{"formula": "W", "sg": "Im-3m, no. 229", "case": "kink in the [1-11]-oriented step on the (110) surface, non-reconstructed (11 7 -2) vicinal model, 7.3 Å between kinks, 8.7 Å terraces", "xc": "PBEsol", "remark": "not checked against measurements; depends on the convention for the step's length, here its perpendicular projection", "kink energy of one of the two inequivalent kinks [meV]": 595}